formula & symmetry & case & method & result \\
\hline
cubic Fe₄AsTe₃ & P4̄3m & u: 9.0, double counting: fixed, bands: r2scan, kelvin: 600 & r²SCAN+DMFT at 600 K with U = 9 eV and a fixed double counting, paramagnetic, with an assumed rate for phonons & DMFT resistivity in the paramagnetic state at 600 K 286 μΩ cm; Seebeck coefficient S of the paramagnetic phase at T = 600 K from DMFT -3 uV/K \\
tetragonal FeIn & P4/mmm & double counting: fixed, bands: pbesol, kelvin: 600 & PBEsol+DMFT at 600 K with a fixed double counting, paramagnetic, with an assumed rate for phonons & DMFT resistivity in the paramagnetic state at 600 K 207 μΩ cm; Seebeck coefficient S of the paramagnetic phase at T = 600 K from DMFT -7 uV/K \\
cubic TaMnCo₂ & Fm3̄m & j: 0.5, double counting: fixed, bands: r2scan, kelvin: 600 & r²SCAN+DMFT at 600 K with J = 0.5 eV and a fixed double counting, paramagnetic, with an assumed rate for phonons & DMFT resistivity in the paramagnetic state at 600 K 101 μΩ cm; Seebeck coefficient S of the paramagnetic phase at T = 600 K from DMFT -25 uV/K \\
orthorhombic Mn₂PdAl₂B₂ & Cmmm & j: 0.95, double counting: fixed, bands: r2scan, kelvin: 600 & r²SCAN+DMFT at 600 K with J = 0.95 eV and a fixed double counting, paramagnetic, with an assumed rate for phonons & DMFT resistivity in the paramagnetic state at 600 K 136 μΩ cm \\
Sm2MnN2 & I4/mmm & double counting: fixed, bands: r2scan, kelvin: 600 & r²SCAN+DMFT at 600 K with a fixed double counting, paramagnetic, with an assumed rate for phonons & DMFT resistivity in the paramagnetic state at 600 K 190 μΩ cm; Seebeck coefficient S of the paramagnetic phase at T = 600 K from DMFT 2 uV/K \\
hexagonal Co₇Ni & P6̄m2 & double counting: fixed, bands: pbesol, kelvin: 600 & PBEsol+DMFT at 600 K with a fixed double counting, paramagnetic, with an assumed rate for phonons & DMFT resistivity in the paramagnetic state at 600 K 37 μΩ cm; Seebeck coefficient S of the paramagnetic phase at T = 600 K from DMFT 4 uV/K \\